Simulation summary

LiBiBr4 (C2/m), sheet, 2 layers | PET-OMAD-S+D3(BJ) (machine-learned potential) | cleavage energy E<sub>cl</sub>: 0.32 J m⁻²